DFT results

compound  symmetry  system  method  result
Li5Cl4F  R-3m  -  DFT-PBEsol  minimum optical phonon frequency ω_min at the Γ point (imaginary modes negative) -112.6 cm-1; average ε_∞ 2.943; n_∞ (orientational average) 1.716; optical anisotropy Δn (n_e − n_o) -0.019
Ga2CS  I-42d  -  PET-OMat-S+D3(BJ) (machine-learned potential)  minimum optical phonon frequency ω_min at the Γ point (imaginary modes negative) 111.7 cm-1
rhombohedral InAl₃BAs₅  R3m  -  PET-OMat-S (machine-learned potential)  minimum optical phonon frequency ω_min at the Γ point (imaginary modes negative) 37.05 cm-1
orthorhombic ScPtNiCu  Pmmm  -  DFT-PBEsol  minimum optical phonon frequency ω_min at the Γ point (imaginary modes negative) 147.5 cm-1; total EPC strength λ 0.117; electron mean free path at room temperature 28.90 nm
rhombohedral Hf₂V₃Co  R3̄m  -2% uniaxial strain along [11-20]  SevenNet-0 (machine-learned potential)  minimum optical phonon frequency ω_min at the Γ point (imaginary modes negative) 48.12 cm-1
tetragonal Ti₃Au  P4/mmm  +2% biaxial strain in the (001) plane  PET-OMAD-S (machine-learned potential)  minimum optical phonon frequency ω_min at the Γ point (imaginary modes negative) 97.99 cm-1
cubic NiAlSn  F4̄3m  -  PET-OMat-S (machine-learned potential)  minimum optical phonon frequency ω_min at the Γ point (imaginary modes negative) 191.7 cm-1
orthorhombic Ge₃Si  Pmma  +3% biaxial strain in the (010) plane, other dimensions held  PET-MAD-S 1.6 (machine-learned potential)  minimum optical phonon frequency ω_min at the Γ point (imaginary modes negative) 70.36 cm-1
trigonal Na₂SnF₆  P3̄1m  on the lattice of Na2TiF6  DFT-PBEsol  minimum optical phonon frequency ω_min at the Γ point (imaginary modes negative) 50.23 cm-1; average ε_∞ 2.075; n_∞ (orientational average) 1.441; optical anisotropy Δn (n_e − n_o) -0.001
CuSnBi  P63mc  at 4 GPa  DFT (r2SCAN)  minimum optical phonon frequency ω_min at the Γ point (imaginary modes negative) 37.06 cm-1
tetragonal MgHgZn₂Se₄  P4̄m2  -4.5% biaxial strain in the (001) plane  DFT-PBEsol  minimum optical phonon frequency ω_min at the Γ point (imaginary modes negative) 22.03 cm-1
cubic RuRhCdSn  F4̄3m  -  PET-OMat-S (machine-learned potential)  minimum optical phonon frequency ω_min at the Γ point (imaginary modes negative) 145.8 cm-1
monoclinic Mg₄AsPN₆  Cm  -  DFT-PBEsol  minimum optical phonon frequency ω_min at the Γ point (imaginary modes negative) 207.3 cm-1; average ε_∞ 4.544; n_∞ (orientational average) 2.132
monoclinic AlBN₂  Pm  at 10 GPa  r2SCAN+rVV10  minimum optical phonon frequency ω_min at the Γ point (imaginary modes negative) 445.8 cm-1; isotropic average of the lattice thermal conductivity tensor at room temperature 155.5 W m-1 K-1; κ_L (⊥ c, 300 K) 165.3 W m-1 K-1; direction-averaged lattice contribution to the thermal conductivity at room temperature with every element isotopically pure 160.0 W m-1 K-1
trigonal CMo₂  P3̄m1  +0.75% biaxial strain in the (10-10) plane  hybrid DFT (HSE06)  minimum optical phonon frequency ω_min at the Γ point (imaginary modes negative) 195.9 cm-1
tetragonal RhPdZnAl  P4mm  at 6 GPa  hybrid DFT (HSE06)  minimum optical phonon frequency ω_min at the Γ point (imaginary modes negative) 132.3 cm-1